Calculations on Pca2₁ HfO2 with 3.12% Nb on cation sites and 1.56% N on anion sites (fully relaxed, single Hf31NbO63N SQS) with r2SCAN+rVV10 (remark: not checked against measurements) yield a Hill bulk modulus of 228 GPa and a Hill shear modulus of 121 GPa. Calculations on tetragonal (P42/nmc) ZrO2 with Al on 6.25% of the cation sites, Ga on 6.25% of the cation sites and compensating vacancies on 3.12% of the O sites (stress-free, one quasi-random Zr28Al2Ga2O62 cell) with r2SCAN+rVV10 (remark: not checked against measurements; the tetragonal cell is distorted, and is tetragonal only on average) yield a Hill bulk modulus of 199 GPa and a Hill shear modulus of 77 GPa. With GGA-PBEsol, we obtain for polar orthorhombic (Pca21) Hf0.5Zr0.5O2 with Y on 12.5% of the cation sites, Ti on 6.25% of the cation sites and compensating vacancies on 3.12% of the O sites (stress-free, one quasi-random Hf13Zr13Y4Ti2O62 cell) (remark: not checked against measurements; the polar phase is strongly distorted) a Hill bulk modulus of 204 GPa and a Hill shear modulus of 87 GPa. Calculations on tetragonal P42/nmc Hf0.5Zr0.5O2 with Ti substituting 37.5% of the cations (fully relaxed, single Ti12Hf10Zr10O64 SQS) with r2SCAN+rVV10 (remark: not checked against measurements; the tetragonal cell is distorted, and is tetragonal only on average) yield a Hill bulk modulus of 186 GPa and a Hill shear modulus of 52 GPa.